Calculations on Tc on Hf's site in monoclinic HfO2 [P21/c] (charge +1, spin 1, about C1 symmetry, nucleus: O with 1 Tc at 2.13 Å, 3 Hf at 2.19 to 2.27 Å and 2 O at 2.42 to 2.44 Å, 2.13 Å from the atom with the most spin) with r2SCAN on HSE06 geometries yield an oxygen-17 quadrupole coupling constant (QCC) of -4.19 MHz and an integrated spin magnetization in the atom's Voronoi volume of 0.001 electrons.

With HSE06 hybrid DFT, we obtain for the Fe_{Ga}–F_{O} complex in monoclinic Ga2O3 (charge 0, spin 2, on the O site with 3 Ga at a mean 1.91 Å and the Ga site with 6 O at a mean 2.00 Å, about C1 symmetry, nucleus: O with 3 Ga at 1.86 to 2.01 Å and 1 Fe at 2.19 Å, 2.19 Å from the atom with the most spin, mean of 2 alike) (remark: the sign means little, as η is near 1) an oxygen-17 quadrupole coupling constant (QCC) of -3.12 MHz and a η of 0.91.

With DD-PBE0 on HSE06 geometries, we obtain for the W_{Hf}–Si_{Hf} complex in Hf1 O4 Zr1 [Pc] (polar orthorhombic phase, Hf and Zr in alternate (001) planes, charge 0, spin 1, about C1 symmetry, nucleus: O with 1 W at 2.08 Å, 2 Zr at 2.15 to 2.23 Å and 1 Hf at 2.24 Å, 2.08 Å from the atom with the most spin) (remark: the sign means little, as η is near 1) an oxygen-17 quadrupole coupling constant (QCC) of 1.45 MHz.

With r2SCAN on HSE06 geometries, we obtain for the Mg_{Al}–Hf_{Al} complex in theta-Al2O3 (charge +1, spin 1/2, on the Al site with 6 O at a mean 1.93 Å and the Al site with 6 O at a mean 1.93 Å, about C1 symmetry, nucleus: O with 2 Al at 1.83 to 1.96 Å and 1 Mg at 2.08 Å, with the most spin) (remark: HSE06, which gave the structure, may spread the hole too far) an oxygen-17 quadrupole coupling constant (QCC) of -9.14 MHz and an integrated spin magnetization in the atom's Voronoi volume of 0.575 electrons.

Calculations on the S_{O}–Al_{Si} complex in low quartz (SiO2) (charge 0, spin 1/2, about C1 symmetry, nucleus: O with 2 Si at 1.61 to 1.62 Å, 3.36 Å from the atom with the most spin) with r2SCAN on HSE06 geometries yield an oxygen-17 quadrupole coupling constant (QCC) of -5.08 MHz and an integrated spin magnetization in the atom's Voronoi volume of 0.013 electrons.

With r2SCAN on HSE06 geometries, we obtain for the Hf_{Y}–Ca_{Y} complex in C-type Y2O3 (charge +1, spin 1/2, on the Y site with 6 O at a mean 2.28 Å and the Y site with 6 O at a mean 2.28 Å, about C1 symmetry, nucleus: O with 3 Y at 2.30 to 2.53 Å and 1 Ca at 2.51 Å, with the most spin) an oxygen-17 quadrupole coupling constant (QCC) of -11.8 MHz and an integrated spin magnetization in the atom's Voronoi volume of 0.640 electrons.

With r2SCAN on HSE06 geometries, we obtain for Si on Hf's site next to interstitial H in HfSiO4 [I41/amd] (charge +2, spin 1/2, about C1 symmetry, nucleus: O with 1 Si at 1.58 Å, 1 H at 1.81 Å and 1 Hf at 2.10 Å, 2.55 Å from the atom with the most spin) an oxygen-17 quadrupole coupling constant (QCC) of -2.54 MHz and an integrated spin magnetization in the atom's Voronoi volume of 0.092 electrons.

With r2SCAN on HSE06 geometries, we obtain for the point defect Li_{Mg} in Mg1 O1 (charge 0, spin 1/2, about C4v symmetry, nucleus: O with 6 Mg at 2.08 to 2.14 Å, 2.94 Å from the atom with the most spin, mean of 4 alike) (remark: HSE06, which gave the structure, may spread the hole too far) an oxygen-17 quadrupole coupling constant (QCC) of -0.74 MHz and an integrated spin magnetization in the atom's Voronoi volume of 0.037 electrons.

With r2SCAN on HSE06 geometries, we obtain for the Y_{Ge}–N_{O} complex in quartz-type GeO2 (charge +1, spin 1/2, about C1 symmetry, nucleus: O with 1 N at 1.33 Å and 1 Ge at 1.84 Å, 1.33 Å from the atom with the most spin) (remark: a lower, rearranged state exists) an oxygen-17 quadrupole coupling constant (QCC) of -11.4 MHz and an integrated spin magnetization in the atom's Voronoi volume of 0.270 electrons.

Calculations on the point defect Tc_{Ti} in rutile TiO2 [P42/mnm] (charge -1, spin 1, about D2h symmetry, nucleus: O with 3 Ti at 1.93 to 1.99 Å, 5.39 Å from the atom with the most spin, mean of 4 alike) with PBEsol on HSE06 geometries (remark: the sign means little, as η is near 1) yield an oxygen-17 quadrupole coupling constant (QCC) of 0.99 MHz.

Calculations on F on O's site next to Ga on Zr's site in monoclinic ZrO2 [P21/c] (charge +1, spin 1/2, on the O site with 3 Zr at a mean 2.09 Å, about C1 symmetry, nucleus: O with 1 Ga at 2.12 Å and 2 Zr at 2.30 to 2.33 Å, with the most spin) with r2SCAN on HSE06 geometries (remark: a lower, rearranged state exists) yield an oxygen-17 quadrupole coupling constant (QCC) of -13.0 MHz and an integrated spin magnetization in the atom's Voronoi volume of 0.812 electrons.

With r2SCAN on HSE06 geometries, we obtain for the V_{O}–N_{O} complex in zircon-type ZrSiO4 (charge 0, spin 1/2, about Cs symmetry, nucleus: O with 1 Si at 1.63 Å and 2 Zr at 2.13 to 2.26 Å, 1.63 Å from the atom with the most spin, mean of 2 alike) (remark: this charge is never the stable one) an oxygen-17 quadrupole coupling constant (QCC) of -2.69 MHz and an integrated spin magnetization in the atom's Voronoi volume of 0.042 electrons.